[harmonic transition-state theory on RPBE//rev-vdW-DF2] step in which adsorbed RuCl2(CO)3 and adsorbed Al react to give adsorbed RuCl(CO)3 and adsorbed AlCl on Ru(0001): log10 of the forward rate constant in s⁻¹ at 200 °C, per site at unit coverages = 10.2, log10 of the forward rate constant in s⁻¹ at 300 °C, per site at unit coverages = 10.7, log10 of the forward rate constant in s⁻¹ at 400 °C, per site at unit coverages = 11.0, log10 of the backward rate constant in site⁻¹ s⁻¹ at 300 °C and unit coverages = 0.4
[harmonic transition-state theory on r²SCAN+rVV10//rev-vdW-DF2] reaction MoCp(CO)2(NO)* + O* → MoCp(CO)(NO)* + CO2* on Mo(321) (remark: the same calculation in rev-vdW-DF2 missed its lab check on barriers; only an estimate, as no saddle converged; further bonds break past the saddle): log10 of the forward rate constant in s⁻¹ at 200 °C, per site at unit coverages = -13.0, log10 of the forward rate constant in s⁻¹ at 300 °C, per site at unit coverages = -8.0, log10 of the forward rate constant in s⁻¹ at 400 °C, per site at unit coverages = -4.6, log10 of the backward rate constant in site⁻¹ s⁻¹ at 300 °C and unit coverages = 0.7